At the Boltzmann transport at a constant relaxation time (r2SCAN's bands fitted to HSE06's, with spin-orbit coupling) level, PtGeTe in Pca21 (temperature: 300, bands: hse06, doping: 19) shows a Seebeck coefficient with 10¹⁹ holes per cm³ at 300 K from the bands alone of 219 μV/K, a conductivity mass with 10¹⁹ holes per cm³ at 300 K of 0.23 mₑ, a complexity factor with 10¹⁹ holes per cm³ at 300 K of 3.5, a peak power factor with holes at 300 K for 10 fs of 28.4 μW/(cm K²), a peak power factor with holes at 300 K for 10 fs along the best axis of 35.6 μW/(cm K²) and a ratio of the best axis's peak power factor with holes at 300 K to the worst axis's at that doping of 1.3.

At the Boltzmann transport at a constant relaxation time (r2SCAN's bands fitted to HSE06's, with spin-orbit coupling) level, monoclinic Te₈S in C2 (temperature: 300, bands: hse06, doping: 19) shows a Seebeck coefficient with 10¹⁹ holes per cm³ at 300 K from the bands alone of 274 μV/K, a conductivity mass with 10¹⁹ holes per cm³ at 300 K of 0.28 mₑ, a complexity factor with 10¹⁹ holes per cm³ at 300 K of 5.1, a peak power factor with holes at 300 K for 10 fs of 31.7 μW/(cm K²), a peak power factor with holes at 300 K for 10 fs along the best axis of 73.2 μW/(cm K²) and a ratio of the best axis's peak power factor with holes at 300 K to the worst axis's at that doping of 8.1.